DFT results

When gaseous CoCp(CO)(NMe3)⁻ (in loosely held pieces, anion of: carbonyl(cyclopentadienyl)(trimethylamine)cobalt) is calculated with ωB97M-V//ωB97X-D3(BJ) (remark: spin-contaminated), the multiplicity of the most stable spin state is 2. We ran ωB97M-V//ωB97X-D3(BJ) on gaseous Cu(CH3CH(CH3)O)(acac) (acac: acetylacetonate) and found that its lowest-energy spin multiplicity is 2.